First-principles data

* Cu$_4$O$_5$W [I-4], temperature: 300: Boltzmann equation in r2SCAN+U mean lattice thermal conductivity at 300 K by the Boltzmann equation in r2SCAN+U 1.32 W/(m K), lattice thermal conductivity in its worst direction at 300 K by the Boltzmann equation in r2SCAN+U 1.09 W/(m K), ratio of the best direction's lattice thermal conductivity to the worst's at 300 K by the Boltzmann equation in r2SCAN+U 1.64, mean width of the phonons, as a share of their frequency, at 300 K by the Boltzmann equation in r2SCAN+U 4.87 %, share of the lattice thermal conductivity that is tunnelling between modes at 300 K by the Boltzmann equation in r2SCAN+U 23.29 %
* CuKO$_2$ [Cmcm], temperature: 300: Boltzmann equation in r2SCAN+U mean lattice thermal conductivity at 300 K by the Boltzmann equation in r2SCAN+U 6.19 W/(m K), lattice thermal conductivity in r2SCAN+U at 300 K in the worst direction 2.08 W/(m K), ratio of the lattice thermal conductivity in r2SCAN+U at 300 K in the best direction to that in the worst 6.3, mean width of the phonons, as a share of their frequency, in r2SCAN+U at 300 K 2.5 %, share of the lattice thermal conductivity that is tunnelling between modes at 300 K by the Boltzmann equation in r2SCAN+U 4.25 %
* 3R-AlCuO$_2$, temperature: 300, grain: 20: Boltzmann equation in r2SCAN+U mean lattice thermal conductivity at 300 K by the Boltzmann equation in r2SCAN+U 60.27 W/(m K), lattice thermal conductivity in its worst direction at 300 K by the Boltzmann equation in r2SCAN+U 55.57 W/(m K), ratio of the best direction's lattice thermal conductivity to the worst's at 300 K by the Boltzmann equation in r2SCAN+U 1.25, mean width of the phonons, as a share of their frequency, at 300 K by the Boltzmann equation in r2SCAN+U 1.92 %, share of the lattice thermal conductivity that is tunnelling between modes at 300 K by the Boltzmann equation in r2SCAN+U 0.28 %, mean lattice thermal conductivity in r2SCAN+U at 300 K in grains of 20 nm 16.6 W/(m K); vs measured: thermal conductivity = 3.5 W/(m K) (delafossite, 298 K)
* B$_2$MnO$_6$Zr [R-3], temperature: 300: Boltzmann equation in r2SCAN+U (remark: without scattering by spins) mean lattice thermal conductivity at 300 K by the Boltzmann equation in r2SCAN+U 6.73 W/(m K), lattice thermal conductivity in r2SCAN+U at 300 K in the worst direction 5.60 W/(m K), ratio of the best direction's lattice thermal conductivity to the worst's at 300 K by the Boltzmann equation in r2SCAN+U 1.32
* BeO$_4$W [I4$_1$/amd], temperature: 300, grain: 20: Boltzmann equation in r2SCAN+U mean lattice thermal conductivity at 300 K by the Boltzmann equation in r2SCAN+U 22.86 W/(m K), lattice thermal conductivity in its worst direction at 300 K by the Boltzmann equation in r2SCAN+U 20.18 W/(m K), ratio of the best direction's lattice thermal conductivity to the worst's at 300 K by the Boltzmann equation in r2SCAN+U 1.20, mean width of the phonons, as a share of their frequency, at 300 K by the Boltzmann equation in r2SCAN+U 1.20 %, share of the lattice thermal conductivity that is tunnelling between modes at 300 K by the Boltzmann equation in r2SCAN+U 2.00 %, mean lattice thermal conductivity in r2SCAN+U at 300 K in grains of 20 nm 6.8 W/(m K)
* LiMoO2 [R-3m], temperature: 300, grain: 20: Boltzmann equation in r2SCAN+U (remark: without scattering by spins) mean lattice thermal conductivity at 300 K by the Boltzmann equation in r2SCAN+U 6.76 W/(m K), lattice thermal conductivity in its worst direction at 300 K by the Boltzmann equation in r2SCAN+U 4.32 W/(m K), ratio of the best direction's lattice thermal conductivity to the worst's at 300 K by the Boltzmann equation in r2SCAN+U 1.85, mean lattice thermal conductivity in r2SCAN+U at 300 K in grains of 20 nm 4.4 W/(m K)
* Fe$_2$K$_2$Mn$_3$O$_{10}$ [C2/m], temperature: 300: Boltzmann equation in r2SCAN+U (remark: without scattering by spins) mean lattice thermal conductivity at 300 K by the Boltzmann equation in r2SCAN+U 7.26 W/(m K), lattice thermal conductivity in r2SCAN+U at 300 K in the worst direction 2.17 W/(m K), ratio of the lattice thermal conductivity in r2SCAN+U at 300 K in the best direction to that in the worst 4.9
* gamma-Ni$_2$O$_4$Si, temperature: 300: Boltzmann equation in r2SCAN+U (remark: without scattering by spins) mean lattice thermal conductivity at 300 K by the Boltzmann equation in r2SCAN+U 28.11 W/(m K), lattice thermal conductivity in r2SCAN+U at 300 K in the worst direction 28.1 W/(m K), ratio of the best direction's lattice thermal conductivity to the worst's at 300 K by the Boltzmann equation in r2SCAN+U 1.00
* CuLiO$_2$ [C2/m], temperature: 300: Boltzmann equation in r2SCAN+U mean lattice thermal conductivity at 300 K by the Boltzmann equation in r2SCAN+U 15.47 W/(m K), lattice thermal conductivity in r2SCAN+U at 300 K in the worst direction 5.79 W/(m K), ratio of the lattice thermal conductivity in r2SCAN+U at 300 K in the best direction to that in the worst 5.7, mean width of the phonons, as a share of their frequency, in r2SCAN+U at 300 K 3.6 %, share of the lattice thermal conductivity that is tunnelling between modes at 300 K by the Boltzmann equation in r2SCAN+U 2.04 %
* O$_4$PtV [I4$_1$md], temperature: 300, grain: 50: Boltzmann equation in r2SCAN+U (remark: without scattering by spins) mean lattice thermal conductivity at 300 K by the Boltzmann equation in r2SCAN+U 26.17 W/(m K), lattice thermal conductivity in its worst direction at 300 K by the Boltzmann equation in r2SCAN+U 22.34 W/(m K), ratio of the best direction's lattice thermal conductivity to the worst's at 300 K by the Boltzmann equation in r2SCAN+U 1.51, mean lattice thermal conductivity in r2SCAN+U at 300 K in grains of 50 nm 9.6 W/(m K)
* AgCu$_3$O$_2$ [R-3m], temperature: 300: Boltzmann equation in r2SCAN+U mean lattice thermal conductivity at 300 K by the Boltzmann equation in r2SCAN+U 2.47 W/(m K), lattice thermal conductivity in its worst direction at 300 K by the Boltzmann equation in r2SCAN+U 2.10 W/(m K), ratio of the best direction's lattice thermal conductivity to the worst's at 300 K by the Boltzmann equation in r2SCAN+U 1.53, mean width of the phonons, as a share of their frequency, at 300 K by the Boltzmann equation in r2SCAN+U 3.39 %, share of the lattice thermal conductivity that is tunnelling between modes at 300 K by the Boltzmann equation in r2SCAN+U 7.00 %
* Cu$_2$La$_2$O$_5$ [P-1], temperature: 300: Boltzmann equation in r2SCAN+U (remark: without scattering by spins) mean lattice thermal conductivity at 300 K by the Boltzmann equation in r2SCAN+U 1.98 W/(m K), lattice thermal conductivity in its worst direction at 300 K by the Boltzmann equation in r2SCAN+U 1.71 W/(m K), ratio of the best direction's lattice thermal conductivity to the worst's at 300 K by the Boltzmann equation in r2SCAN+U 1.37
* Cs$_2$NpO$_4$ [I4/mmm], temperature: 300: Boltzmann equation in r2SCAN+U (remark: without scattering by spins) mean lattice thermal conductivity at 300 K by the Boltzmann equation in r2SCAN+U 4.39 W/(m K), lattice thermal conductivity in r2SCAN+U at 300 K in the worst direction 1.22 W/(m K), ratio of the lattice thermal conductivity in r2SCAN+U at 300 K in the best direction to that in the worst 4.9
* Bi$_2$MoO$_6$ [Pca2$_1$], temperature: 300: Boltzmann equation in r2SCAN+U mean lattice thermal conductivity at 300 K by the Boltzmann equation in r2SCAN+U 1.64 W/(m K), lattice thermal conductivity in its worst direction at 300 K by the Boltzmann equation in r2SCAN+U 1.17 W/(m K), ratio of the best direction's lattice thermal conductivity to the worst's at 300 K by the Boltzmann equation in r2SCAN+U 1.68, mean width of the phonons, as a share of their frequency, in r2SCAN+U at 300 K 4.7 %, share of the lattice thermal conductivity that is tunnelling between modes in r2SCAN+U at 300 K 35 %
* C$_2$MnNiO$_6$ [R-3], temperature: 300: Boltzmann equation in r2SCAN+U (remark: without scattering by spins) mean lattice thermal conductivity at 300 K by the Boltzmann equation in r2SCAN+U 8.75 W/(m K), lattice thermal conductivity in r2SCAN+U at 300 K in the worst direction 8.00 W/(m K), ratio of the best direction's lattice thermal conductivity to the worst's at 300 K by the Boltzmann equation in r2SCAN+U 1.15
* O$_6$Pt$_2$Ti [P4$_2$/mnm], temperature: 300: Boltzmann equation in r2SCAN+U mean lattice thermal conductivity at 300 K by the Boltzmann equation in r2SCAN+U 29.86 W/(m K), lattice thermal conductivity in its worst direction at 300 K by the Boltzmann equation in r2SCAN+U 26.65 W/(m K), ratio of the best direction's lattice thermal conductivity to the worst's at 300 K by the Boltzmann equation in r2SCAN+U 1.36, mean width of the phonons, as a share of their frequency, at 300 K by the Boltzmann equation in r2SCAN+U 0.77 %, share of the lattice thermal conductivity that is tunnelling between modes at 300 K by the Boltzmann equation in r2SCAN+U 1.18 %
* MgMo$_2$O$_7$ [P2$_1$/c], temperature: 300: Boltzmann equation in r2SCAN+U mean lattice thermal conductivity at 300 K by the Boltzmann equation in r2SCAN+U 1.07 W/(m K), lattice thermal conductivity in its worst direction at 300 K by the Boltzmann equation in r2SCAN+U 0.69 W/(m K), ratio of the best direction's lattice thermal conductivity to the worst's at 300 K by the Boltzmann equation in r2SCAN+U 1.92, mean width of the phonons, as a share of their frequency, in r2SCAN+U at 300 K 7.9 %, share of the lattice thermal conductivity that is tunnelling between modes in r2SCAN+U at 300 K 51 %
* As$_2$Cr$_2$Fe$_2$O$_9$ [Pbam], temperature: 300: Boltzmann equation in r2SCAN+U (remark: without scattering by spins) mean lattice thermal conductivity at 300 K by the Boltzmann equation in r2SCAN+U 10.05 W/(m K), lattice thermal conductivity in r2SCAN+U at 300 K in the worst direction 7.08 W/(m K), ratio of the lattice thermal conductivity in r2SCAN+U at 300 K in the best direction to that in the worst 1.7
* CuNaO$_2$ [C2/m], temperature: 300: Boltzmann equation in r2SCAN+U mean lattice thermal conductivity at 300 K by the Boltzmann equation in r2SCAN+U 18.52 W/(m K), lattice thermal conductivity in r2SCAN+U at 300 K in the worst direction 5.90 W/(m K), ratio of the lattice thermal conductivity in r2SCAN+U at 300 K in the best direction to that in the worst 6.8, mean width of the phonons, as a share of their frequency, in r2SCAN+U at 300 K 1.8 %, share of the lattice thermal conductivity that is tunnelling between modes at 300 K by the Boltzmann equation in r2SCAN+U 1.15 %
* VO(AsO4) [C2], temperature: 300: Boltzmann equation in r2SCAN+U mean lattice thermal conductivity at 300 K by the Boltzmann equation in r2SCAN+U 5.41 W/(m K), lattice thermal conductivity in r2SCAN+U at 300 K in the worst direction 2.08 W/(m K), ratio of the lattice thermal conductivity in r2SCAN+U at 300 K in the best direction to that in the worst 3.5, mean width of the phonons, as a share of their frequency, in r2SCAN+U at 300 K 1.6 %, share of the lattice thermal conductivity that is tunnelling between modes at 300 K by the Boltzmann equation in r2SCAN+U 8.41 %
* Fe$_2$NaO$_8$Rh$_3$ [P4$_3$32], temperature: 300, grain: 50: Boltzmann equation in r2SCAN+U (remark: without scattering by spins) mean lattice thermal conductivity at 300 K by the Boltzmann equation in r2SCAN+U 29.54 W/(m K), lattice thermal conductivity in its worst direction at 300 K by the Boltzmann equation in r2SCAN+U 29.54 W/(m K), ratio of the best direction's lattice thermal conductivity to the worst's at 300 K by the Boltzmann equation in r2SCAN+U 1.00, mean lattice thermal conductivity in r2SCAN+U at 300 K in grains of 50 nm 7.1 W/(m K)
* BaCu$_3$O$_4$ [Cmmm], temperature: 300: Boltzmann equation in r2SCAN+U (remark: without scattering by spins) mean lattice thermal conductivity at 300 K by the Boltzmann equation in r2SCAN+U 5.62 W/(m K), lattice thermal conductivity in r2SCAN+U at 300 K in the worst direction 2.95 W/(m K), ratio of the lattice thermal conductivity in r2SCAN+U at 300 K in the best direction to that in the worst 2.4
* Mg$_2$O$_8$W$_3$ [P6$_3$mc], temperature: 300, grain: 50: Boltzmann equation in r2SCAN+U mean lattice thermal conductivity at 300 K by the Boltzmann equation in r2SCAN+U 19.49 W/(m K), lattice thermal conductivity in its worst direction at 300 K by the Boltzmann equation in r2SCAN+U 11.53 W/(m K), ratio of the best direction's lattice thermal conductivity to the worst's at 300 K by the Boltzmann equation in r2SCAN+U 2.03, mean width of the phonons, as a share of their frequency, at 300 K by the Boltzmann equation in r2SCAN+U 0.80 %, share of the lattice thermal conductivity that is tunnelling between modes at 300 K by the Boltzmann equation in r2SCAN+U 1.51 %, mean lattice thermal conductivity in r2SCAN+U at 300 K in grains of 50 nm 6.6 W/(m K)
* Ni$_3$O$_{14}$PdTl$_4$ [R-3m], temperature: 300: Boltzmann equation in r2SCAN+U mean lattice thermal conductivity at 300 K by the Boltzmann equation in r2SCAN+U 4.44 W/(m K), lattice thermal conductivity in its worst direction at 300 K by the Boltzmann equation in r2SCAN+U 4.39 W/(m K), ratio of the best direction's lattice thermal conductivity to the worst's at 300 K by the Boltzmann equation in r2SCAN+U 1.04, mean width of the phonons, as a share of their frequency, at 300 K by the Boltzmann equation in r2SCAN+U 1.90 %, share of the lattice thermal conductivity that is tunnelling between modes at 300 K by the Boltzmann equation in r2SCAN+U 11.45 %